- amorphous SiO2 with 4.1 OH per nm², carrying the product of O-H* + Ru(dmpd)2 → O-Ru(dmpd)* + Hdmpd, H2 adsorbed, 1.45 nm² cell, gas at 10 Pa: transition-state theory on rev-vdW-DF2//r2SCAN+rVV10 (remark: not checked against measurements; one patch of a glass that a learned potential made; the precursor's own reaction is doubtful; the slab has a lower form) log10 of the equilibrium fractional coverage by the intact molecule at 250 °C, ignoring reactions -6.3
- amorphous Si3N4 with 4.3 NH2 and 4.3 NH per nm², (1-ethyl-1,4-cyclohexadiene)(ethylbenzene)ruthenium adsorbed on a full inhibitor layer of butanal (bound by butanal → C4H8O*; 0.9 per nm²), 1.16 nm² cell, gas at 10 Pa: transition-state theory on optB88-vdW//r2SCAN+rVV10 (remark: not checked against measurements; one patch of a glass that a learned potential made; the slab has a lower form; with estimated vibrations) log10 of the equilibrium fractional coverage by the intact molecule at 250 °C, ignoring reactions -3.5
- clean (110) facet of Mo, MoO2Cl2 adsorbed on a full inhibitor layer of pivalic acid (bound by tBuCOOH → C5H9O* + O* + ½ H2; 2.6 per nm²), 1.54 nm² cell, gas at 10 Pa: transition-state theory on r2SCAN+rVV10 (remark: not checked against measurements; it binds more strongly between the inhibitors; with estimated vibrations) log10 of the equilibrium fractional coverage by the intact molecule at 400 °C, ignoring reactions -9.8
- clean (0001) facet of Ru, TiCl4 adsorbed on a full inhibitor layer of acetic acid (bound by AcOH → C2H3O2* + ½ H2; 7.6 per nm²), 1.57 nm² cell, gas at 10 Pa: transition-state theory on r2SCAN+rVV10 (remark: not checked against measurements; the adsorbed precursor is ionized, so this holds only at about one per cell; with estimated vibrations) log10 of the equilibrium fractional coverage by the intact molecule at 250 °C, ignoring reactions -6.2
- clean (110) facet of W, MoOF4 adsorbed on a full inhibitor layer of bis(dimethylamino)dimethylsilane (bound by SiMe2(NMe2)2 → SiC4H12N* + C2H6N*; 1.3 per nm²), 1.48 nm² cell, gas at 10 Pa: transition-state theory on r2SCAN+rVV10 (remark: not checked against measurements; with estimated vibrations) log10 of the equilibrium fractional coverage by the intact molecule at 400 °C, ignoring reactions -1.4
- a-HfO2 slab with 6.7 surface OH per nm², (cyclopentadienyl)tris(dimethylamido)hafnium adsorbed on a full inhibitor layer of trimethoxy(propyl)silane (bound by Si(nPr)(OMe)3 + H* → SiC5H13O2* + CH4O; 2.5 per nm²), less one molecule per cell,, 1.19 nm² cell, gas at 10 Pa: transition-state theory on r2SCAN+rVV10 (remark: not checked against measurements; one patch of a glass that a learned potential made; with estimated vibrations) log10 of the equilibrium fractional coverage by the intact molecule at 250 °C, ignoring reactions -5.9
- a-Al2O3 slab with 7.2 surface OH per nm², bis(cyclopentadienyl)dihydridomolybdenum adsorbed, 1.11 nm² cell, gas at 10 Pa: transition-state theory on r2SCAN+rVV10 (remark: not checked against measurements; one patch of a glass that a learned potential made; the slab has a lower form) log10 of the equilibrium fractional coverage by the intact molecule at 250 °C, ignoring reactions -3.5
- pristine TiN(100), bis(ethylcyclopentadienyl)ruthenium adsorbed on a full inhibitor layer of benzenethiol (bound by PhSH → C6H5S* + ½ H2; 2.8 per nm²), 1.78 nm² cell, gas at 10 Pa: transition-state theory on rev-vdW-DF2//r2SCAN+rVV10 (remark: not checked against measurements; with estimated vibrations) log10 of the equilibrium fractional coverage by the intact molecule at 250 °C, ignoring reactions -8.2
- clean (111) facet of Cu, Mo(CO)6 adsorbed, 0.88 nm² cell, gas at 10 Pa: transition-state theory on rev-vdW-DF2//r2SCAN+rVV10 (remark: this method missed its lab check on desorption) log10 of the equilibrium fractional coverage by the intact molecule at 250 °C, ignoring reactions -13.1